Computed values

With RPBE, we obtain for interstitial O at the coincidence interface of CoAl(110) with Si-terminated 3C-SiC(111) (one solute atom per 0.90 nm², matched at 8:11 surface cells, rotated by 12.4°, SiC strained by 3.1% and -3.3%) (remark: not checked against measurements; an idealized interface, with no sites tried inside the SiC; the host has moments that may be an artifact; the interface was relaxed in a higher electronic state) a segregation energy from an interstitial site in bulk CoAl (negative if bound) (most stable site) of -3.44 eV.